Crystal	Case	Functional	Remark	Result
*SiFI3 → *SiI3 + *F on t-MoSi2(112) (tetragonal phase, Si-terminated)	-	optB88-vdW//rev-vdW-DF2	the same calculation in rev-vdW-DF2 missed its lab check; the path may rise further; a lower path, on which other bonds change too, may exist; the barrier may be far too high, as the path may not begin at the reactant's lowest pose; only an estimate, as no saddle converged	ETS relative to the gas-phase reactant -0.02 eV
the reaction MoO2Br2* → MoO2Br* + Br* on Mo(110) precovered with 10.7 NH per nm²	1.12 nm² cell	optB88-vdW//rev-vdW-DF2	the same calculation in rev-vdW-DF2 missed its lab check on clean surfaces' barriers; the barrier may be far too high, as the path may not begin at the reactant's lowest pose; the saddle has no imaginary mode on a rigid slab; the layer rearranges into a higher form than its reference, and a lower one may exist	ETS relative to the gas-phase reactant -1.91 eV; change in apparent activation energy relative to the clean surface, both measured from the gas phase 3.21 eV
bond scission in SiI3N(C(CH3)(NCH(CH3)2))(CH(CH3)2)* giving iPr-amd* + SiI3* on CoSi(100) with mixed Co/Si termination	iPr-amd: N,N'-diisopropylacetamidinate	r2SCAN+rVV10//rev-vdW-DF2	the same calculation in rev-vdW-DF2 missed its lab check; only an estimate, as no saddle converged; the slab's lower magnetic state isn't used	ETS relative to the gas-phase reactant -0.61 eV
CH3CH2OH* → CH3CHOH* + H* on Rh(111) precovered with 6.0 Cl/nm²	1.01 nm² surface supercell	r2SCAN+rVV10//rev-vdW-DF2	the same calculation in rev-vdW-DF2 missed its lab check on clean surfaces' barriers; any barrier to entering the layer is left out; the slab's lower magnetic state isn't used	ETS relative to the gas-phase reactant -0.23 eV
RuO2* → RuO* + O* on Ru(0001) precovered with 3.9 C/nm²	1.02 nm² surface supercell	RPBE//rev-vdW-DF2	the search may have missed a lower arrangement of the layer; any barrier to entering the layer is left out	ETS relative to the gas-phase reactant -3.16 eV
reaction AlH(CH3)2* → Al(CH3)2* + H* on Al-terminated θ-CuAl2(001) precovered with 6.8 CH3 per nm²	1.46 nm² surface supercell	r2SCAN+rVV10//rev-vdW-DF2	the same calculation in rev-vdW-DF2 missed its lab check on clean surfaces' barriers; the barrier may be too high, as the path starts above the reactants' lowest state; the surface itself rearranges; the layer rearranges into a higher form than its reference, and a lower one may exist	ETS relative to the gas-phase reactant -0.51 eV; change in apparent activation energy relative to the clean surface, both measured from the gas phase 0.58 eV
*SiHCl3 → *SiCl3 + *H on C54-TiSi2(111) (Si-terminated)	-	optB88-vdW//rev-vdW-DF2	the same calculation in rev-vdW-DF2 missed its lab check; an earlier saddle may be higher; only an estimate, as no saddle converged	ETS relative to the gas-phase reactant -0.43 eV
reaction [CH3][N]1[SiH]2[N]([CH3])[C]12[CH3]* → cyclo[C(CH3)(NCH3)N(CH3)SiH]* on Ir(111)	-	RPBE//rev-vdW-DF2	it probably has a faster way to split; further bonds break past the saddle; the top lies below the separated reactants or products	ETS relative to the gas-phase reactant -1.64 eV
reaction tmeda* → CH3N(CH3)CH2CHN(CH3)CH3* + H* on Al/Ni-terminated NiAl(110)	tmeda: tetramethylethylenediamine	RPBE//rev-vdW-DF2	-	ETS relative to the gas-phase reactant 1.48 eV
the reaction SiI3OCH(CH2N(CH3)2)(CH3)* → dmap* + SiI3* on Si-terminated NiSi2(111)	dmap: 1-dimethylamino-2-propoxide	RPBE//rev-vdW-DF2	only an estimate, as no saddle converged	ETS relative to the gas-phase reactant 1.00 eV
splitting of surface-bound SiCl3OC(CH3)(CHC(CH3)(O)) into surface-bound acac and SiCl3 fragments on the RuSi(110) slab (structure type CsCl) terminated by Ru and Si	acac: acetylacetonate	rev-vdW-DF2	this method missed its lab check; DFT didn't follow the whole path	ETS relative to the gas-phase reactant -0.50 eV
*SiF3CH3 → *SiF2CH3 + *F on t-WSi2(112) (tetragonal phase, Si-terminated)	-	RPBE//rev-vdW-DF2	-	ETS relative to the gas-phase reactant 1.41 eV